Computed values

crystal  space group  functional  vibrational free energy (50 K) [meV/atom]  vibrational free energy (100 K) [meV/atom]  vibrational free energy (200 K) [meV/atom]  vibrational free energy (298 K) [meV/atom]  vibrational free energy (600 K) [meV/atom]  vibrational free energy (1000 K) [meV/atom]
V2CAs MAX phase  -  DFT-r2SCAN  60  59  51  34  -55  -228
Ba2ZnS3  Pnma  r2SCAN+rVV10  29  25  4  -28  -168  -413
Na6CoS4  P63mc  DFT-r2SCAN  32  29  11  -17  -146  -377
BaMg3(CO3)4  No. 155  DFT-r2SCAN  105  104  96  83  11  -132
orthorhombic neodymium orthoferrite  -  r2SCAN+U  59  58  48  31  -61  -238
LaCu2O4  No. 15  DFT-r2SCAN  60  59  49  32  -59  -236
La2MnO6  No. 15  r2SCAN+U  62  60  49  29  -69  -253
magnesium plumbide  No. 225  DFT-r2SCAN  27  22  0.0  -33  -179  -431
half-Heusler LiZnAs  F-43m  DFT-r2SCAN  38  35  20  -6  -127  -346
Na2PbI4  No. 65  r2SCAN+rVV10  13  3  -33  -80  -271  -584
FrAs4O6Cl  No. 191  r2SCAN+rVV10  57  53  36  12  -101  -307
MnGaAlSe4  No. 82  r2SCAN+rVV10  32  28  8  -23  -159  -399
NiSiSe3  No. 12  r2SCAN+rVV10  38  34  16  -12  -139  -366
C16 Zr2Ni  I4/mcm  DFT-r2SCAN  26  22  1  -31  -174  -422
lutetium molybdate  No. 15  DFT-r2SCAN  71  69  59  42  -47  -219
HgBeTe2  No. 26  r2SCAN+rVV10  31  24  -2  -38  -192  -453
Y2ZnMnO6  No. 14  r2SCAN+U  64  63  55  39  -46  -214
NiSnF6  No. 148  r2SCAN+U  54  52  41  21  -79  -268
Sr2Bi2O7  No. 74  DFT-r2SCAN  54  52  39  18  -85  -279
In2SnS  I-42d  r2SCAN+rVV10  24  17  -9  -47  -205  -475
Sr3CaSe4  Cmmm  r2SCAN+rVV10  23  18  -5  -40  -191  -452
Si5O(PO4)6  R-3  DFT-r2SCAN  109  108  104  94  37  -88
olivine-type LiScSiO4  -  DFT-r2SCAN  83  82  77  64  -6  -152
chalcopyrite MgSnSb2  -  r2SCAN+rVV10  25  19  -7  -43  -199  -464
silver ditungstate  No. 2  DFT-r2SCAN  63  60  45  23  -81  -274
Zr3O  No. 167  DFT-r2SCAN  43  40  27  3  -110  -317
Bi3ScO6  No. 148  DFT-r2SCAN  48  44  29  5  -109  -318
Al2SiSe  No. 122  DFT-r2SCAN  46  43  30  7  -103  -306
BaCoV2O8  No. 147  r2SCAN+U  73  71  61  45  -41  -210
Ag2SiTe3  No. 9  r2SCAN+rVV10  22  13  -17  -58  -228  -514
LiCu2SbS4  No. 121  DFT-r2SCAN  38  34  17  -10  -135  -359
SrLaON  Pmma  DFT-r2SCAN  42  40  25  0.0  -116  -328